DFT results

clean (0001) face of Al₂O₃ in the alpha phase, surface Al atom (bonded to 3 O, and to I of the adsorbate; 0.5 Å above the adsorbate-free surface's top heavy atom) beside reacted HI (split into I (on Al) and H (on O)), coverage 0.73 per nm² / PBEsol ΔSCF on r2SCAN+rVV10 geometries (remark: its lab check passed, but had no case like this; other products may be lower) / ΔBE(Al 2p3/2) vs. the substrate peak 0.01 eV